Formula & Space group & Case & Theory & Remark & Result \\
\hline
rock salt lutetium monosulfide(001) surface & Fm-3m & slab thickness = 8.0 Å & PBEsol & - & surface energy 0.6 J/m2 \\
B2 cobalt monoaluminide & Pm-3m & neutral Co vacancy, Co-rich case, periodic cell with 32 atoms & r2SCAN & - & formation energy 1.4 eV \\
Pb3S2Se & P-3m1 & Cl substituting for S, 1 in 8 & optB86b-vdW & doubtful: it includes the strain energy of another functional's geometry & substitution energy -0.1 eV \\
BaCu$_2$PAs(100) surface & I4mm & slab thickness = 4.1 Å & WC & - & work function 4.5 eV \\
Ti$_6$CN$_5$ & P2/m & - & GFN1-xTB (tight binding) & - & shear modulus (Hill average) 108.5 GPa; Young's modulus (Hill average) 283.0 GPa \\
ordered In$_{0.2}$Ga$_{0.4}$Al$_{0.4}$Sb(11-20) surface & R3m & slab thickness = 8.9 Å & PBE & - & surface energy 0.4 J/m2 \\
alpha-NaFeO2-type SrHfN$_2$(11-20) surface & - & slab thickness = 8.2 Å & HSE06@PBE & - & theoretical band gap 1.5 eV \\
titanium tin nitride Ti$_5$SnN$_6$ & C2/m & - & LDA & - & density of states within about 0.4 eV of the Fermi level 0.454 states/eV per atom \\